{"compound": "MgPt7Sn2P2", "space_group": "I4/mmm", "method": "HSE", "computed energy band gap [eV]": 0.00}
{"compound": "C5Ti8", "space_group": "R-3m", "method": "r²SCAN", "computed energy band gap [eV]": 0.00}
{"compound": "Au2Mg3P4Zn2", "space_group": "P-3m1", "method": "r²SCAN", "computed energy band gap [eV]": 0.00}
{"compound": "BaF6Tl2Zn", "space_group": "R-3", "method": "r²SCAN", "computed energy band gap [eV]": 4.58}
{"compound": "B3ClO9Sr5", "space_group": "C222_1", "method": "r²SCAN", "computed energy band gap [eV]": 4.59}
{"compound": "ZnVF6", "space_group": "C2/m", "method": "r²SCAN+U", "computed energy band gap [eV]": 1.42}
{"compound": "AuSrTe3V", "space_group": "P2_1/m", "method": "HSE", "computed energy band gap [eV]": 0.00}
{"compound": "CaReO4Cl·2H2O", "space_group": "Cmcm", "method": "HSE", "computed energy band gap [eV]": 4.59}
{"compound": "K3PaS6Sc2", "space_group": "C2/m", "method": "HSE", "computed energy band gap [eV]": 0.00}
{"compound": "Hf3MgN6Sc2", "space_group": "C2/m", "method": "HSE", "computed energy band gap [eV]": 0.00}
{"compound": "CrPaRuO6", "space_group": "P-31c", "method": "HSE", "computed energy band gap [eV]": 1.62}
{"compound": "Cs2ZnGeTe4", "space_group": "I-42m", "method": "HSE", "computed energy band gap [eV]": 1.35}
{"compound": "CuSbY2", "space_group": "Amm2", "method": "r²SCAN", "computed energy band gap [eV]": 0.00}
{"compound": "Na3Ce2CdS6", "space_group": "C2/m", "method": "HSE", "computed energy band gap [eV]": 0.33}
{"compound": "BaCs2Se4Sn2", "space_group": "C2/m", "method": "HSE", "computed energy band gap [eV]": 1.21}
{"compound": "BiCuF5", "space_group": "C2/c", "method": "HSE", "computed energy band gap [eV]": 4.51}
{"compound": "B2Cr5P", "space_group": "I4/mcm", "method": "r²SCAN", "computed energy band gap [eV]": 0.00}
{"compound": "K2Mg2O6Po", "space_group": "C2/m", "method": "HSE", "computed energy band gap [eV]": 3.45}
{"compound": "Fe6Ge6Zr", "space_group": "P6/mmm", "method": "r²SCAN", "computed energy band gap [eV]": 0.00}
{"compound": "CaGa2Pd2", "space_group": "P4/nmm", "method": "r²SCAN", "computed energy band gap [eV]": 0.00}
{"compound": "Na3Sc2NpSe6", "space_group": "C2/m", "method": "HSE", "computed energy band gap [eV]": 1.79}
{"compound": "BiCu3IO8Se2", "space_group": "Pmmn", "method": "r²SCAN+rVV10", "computed energy band gap [eV]": 0.60}
{"compound": "Cr4Ga6Se15", "space_group": "Cm", "method": "HSE", "computed energy band gap [eV]": 0.69}
{"compound": "Rb2Ag2ZrTeS3", "space_group": "P1", "method": "r²SCAN+rVV10", "computed energy band gap [eV]": 2.30}
{"compound": "C13H19NO4S", "space_group": "P2_1", "method": "HSE", "computed energy band gap [eV]": 4.87}
{"compound": "Ce3S8Tl4Y", "space_group": "R-3m", "method": "HSE", "computed energy band gap [eV]": 2.37}
{"compound": "BaO3Sn2", "space_group": "C2/m", "method": "HSE", "computed energy band gap [eV]": 0.67}
{"compound": "Li5O5Ta", "space_group": "C2/c", "method": "GW (G₀W₀@r²SCAN)", "computed energy band gap [eV]": 6.39}
{"compound": "CoPt(NH3)4(C2O4)2·4H2O", "space_group": "I222", "method": "HSE", "computed energy band gap [eV]": 4.50}
{"compound": "Br3H4MgN", "space_group": "P6_3", "method": "HSE", "computed energy band gap [eV]": 5.45}
{"compound": "Bi4MgO8", "space_group": "P1", "method": "r²SCAN", "computed energy band gap [eV]": 1.50}
{"compound": "K2P2S7Sm", "space_group": "C2", "method": "HSE", "remark": "4f levels left out", "computed energy band gap [eV]": 3.32}